2H-aluminum nitride, Ti_Al-Zr_Al pair, charge +1, spin 1/2, about Cs symmetry, nucleus: Ti with 4 N at 1.94 to 2.07 Å, part of the defect and with the most spin by PBEsol on HSE06 geometries (remark: transition-metal guests' couplings missed their lab check; much of the isotropic part may be the PAW potential's error; the orbital term is left out, and may be large) → isotropic ⁴⁷Ti hyperfine coupling a 22.8 MHz
4H-silicon carbide, Si_C-Ti_Si pair, 4H polytype, charge -1, spin 1/2, on the quasi-cubic site of C and the quasi-cubic site of Si, about Cs symmetry, nucleus: Ti with 4 C at 1.98 to 2.36 Å and 3 Si at 2.35 to 2.64 Å, part of the defect and with the most spin by DFT-HSE06 (remark: transition-metal guests' couplings missed their lab check; much of the isotropic part may be the PAW potential's error; the orbital term is left out, and may be large) → isotropic ⁴⁷Ti hyperfine coupling a 22.1 MHz
rutile titania in P4₂/mnm, Co_Ti, charge +1, spin 1, about C1 symmetry, nucleus: Ti with 6 O at 1.82 to 2.17 Å, 2.17 Å from the atom with the most spin by r²SCAN on HSE06 geometries (remark: hardly checked against measurements for such a metal; this charge is never the stable one; in a test radical the isotropic part was over 25% off the all-electron value) → isotropic ⁴⁷Ti hyperfine coupling a 1.63 MHz, axial ⁴⁷Ti hyperfine coupling b (A∥ = a + 2b) -0.11 MHz
monoclinic gallium(III) oxide, F_O-Ti_Ga pair, charge +1, spin 1/2, on the O site with 3 Ga at a mean 1.91 Å and the Ga site with 6 O at a mean 2.00 Å, about C1 symmetry, nucleus: Ti with 5 O at 1.95 to 2.14 Å and 1 F at 2.14 Å, part of the defect and with the most spin by DD-PBE0 on HSE06 geometries (remark: transition-metal guests' couplings missed their lab check; much of the isotropic part may be the PAW potential's error; the orbital term is left out, and may be large) → isotropic ⁴⁷Ti hyperfine coupling a 45.4 MHz